[GGA-PBE] GaAlSe3(010) surface [Cc, no. 9], 10.3 Å film: nearest-neighbor distance averaged over all atoms = 2.388 Å, distance between the top and bottom atomic planes of the slab = 8.511 Å, smallest interatomic separation = 2.328 Å
[r²SCAN] NbMoS4 [P-6m2, no. 187], neutral S_Nb, under +3% of biaxial strain in the (0001) plane, 24-atom cell: DOS within ~0.4 eV of EF = 0.192 states/eV per atom
[LDA] WMoTe4 [Cm]: computed energy gap = 0.8 eV
[GGA-PBE] Lu2Sc3N5(010) surface [Immm, no. 71], 6.9 Å film: EA = 3.1 eV
[r2SCAN+rVV10] Cd2YBiO4Br2 [Pm, no. 6]: computed max. energy gap near EF = 3.243 eV, computed HOMO-LUMO energy gap ΔEHL = 3.243 eV
[PBE+D3(BJ)] BiSb3Se4Te2 [Pm, no. 6], sheet, 2 layers: EA = 4.7 eV
[WC] NbMo(100) surface [Cmmm, no. 65], 11.3 Å film: E_vac − EF = 3.8 eV
[GGA-PBE] VTaC2 [R-3m, no. 166], Hf_Ta, 25% Hf: DOS within ~0.4 eV of EF = 0.433 states/eV per atom
[SevenNet-0+D3(BJ) (machine-learned potential)] ordered Sb2Se0.75S2.25 [Pm, no. 6]: Voigt–Reuss–Hill shear modulus = 13.22 GPa, Young's modulus (Voigt–Reuss–Hill average) = 34.61 GPa, max. Γ phonon freq. (computed cell) = 279.8 cm-1, energy relative to the composition-weighted average of Sb2Se3 and Sb2S3 in their Pnma forms = 1.820 meV/atom, Poisson's ratio (Voigt–Reuss–Hill average) = 0.309
[GGA-PBEsol] FeSi, (001) film, about 9 Å thick, with Pd for the outermost Fe (remark: doubtful): EA = 4.6 eV
[LDA] TiSnSe4 [P2/m, no. 10]: lowest optical-branch frequency at the BZ center (negative for an imaginary mode) = 50.96 cm-1
[LAK] CuPt-ordered In0.5Ga0.5Sb(11-20) surface, 11.4 Å film: EA = 4.0 eV